{"compound": "Ca₂PtGaO₆", "space_group": "R-3, rhombohedral", "method": "r²SCAN", "N(E) within ~0.4 eV of EF [states/eV per atom]": 0.466, "highest Γ-point phonon frequency of the simulation cell [cm⁻¹]": 742.5}
{"compound": "niobium dioxide", "space_group": "Pa-3, cubic", "method": "SCAN", "N(E) within ~0.4 eV of EF [states/eV per atom]": 0.791}
{"compound": "Ca₄GeP", "space_group": "P4/mmm, tetragonal", "method": "LDA (VWN)", "N(E) within ~0.4 eV of EF [states/eV per atom]": 0.415}
{"compound": "Hf₄TaNbC₆", "space_group": "C2/m, monoclinic", "method": "r²SCAN", "N(E) within ~0.4 eV of EF [states/eV per atom]": 0.229}
{"compound": "Mg2CuAgAl2", "space_group": "C2/m", "method": "HISS", "N(E) within ~0.4 eV of EF [states/eV per atom]": 0.208, "highest Γ-point phonon frequency of the simulation cell [cm⁻¹]": 418.2, "mixing energy relative to MgCuAl and MgAgAl in the Imma structure [meV/atom]": 7.134}
{"compound": "HfTi₄MoN₆", "space_group": "P4/mmm, tetragonal", "method": "r²SCAN", "N(E) within ~0.4 eV of EF [states/eV per atom]": 0.473}
{"compound": "Mo₅WCo₂", "space_group": "P-4m2, tetragonal", "method": "GGA-PBEsol", "N(E) within ~0.4 eV of EF [states/eV per atom]": 1.123, "spin polarisation near the Fermi level [%]": -14.88, "Hill shear modulus [GPa]": 124.3, "VRH Young's modulus [GPa]": 324.2, "highest Γ-point phonon frequency of the simulation cell [cm⁻¹]": 311.2, "highest spin moment of any atom [μB]": 0.953}
{"compound": "RhSn2", "space_group": "I4/mcm", "method": "LDA", "N(E) within ~0.4 eV of EF [states/eV per atom]": 0.396}